Computed values

crystal & case & theory & remark & result \\
\hline
HF adsorbed on Si-CH₃-terminated a-SiO₂ (4.1 Si-CH₃ nm⁻²) & intact molecule, surface coverage 0.69 nm^-2 & r2SCAN+rVV10 & one small patch, and a learned potential made the glass & substrate deformation energy E_def,sub 0.05 eV; adsorbate contribution to the deformation energy 0.02 eV; interaction energy of the strained adsorbate and surface in the distortion/interaction analysis -0.55 eV; nonlocal dispersion component of E_ads -0.10 eV; zero-point energy change upon adsorption (ΔZPE) 0.08 eV; highest adsorbate harmonic frequency 3559 1/cm \\
HfCp2Me2 adsorbed on amorphous HfO2 with 6.7 OH per nm² & intact molecule, surface coverage 0.84 nm^-2 & r2SCAN+rVV10 & one small patch, and a learned potential made the glass & substrate deformation energy E_def,sub 0.08 eV; adsorbate contribution to the deformation energy 0.08 eV; interaction energy of the strained adsorbate and surface in the distortion/interaction analysis -1.37 eV; nonlocal dispersion component of E_ads -0.77 eV \\
HNEt2 adsorbed on bare α-Al2O3(0001) & intact molecule, surface coverage 0.73 nm^-2 & r2SCAN+rVV10 & - & substrate deformation energy E_def,sub 0.38 eV; adsorbate contribution to the deformation energy 0.15 eV; interaction energy of the strained adsorbate and surface in the distortion/interaction analysis -2.82 eV; nonlocal dispersion component of E_ads -0.39 eV \\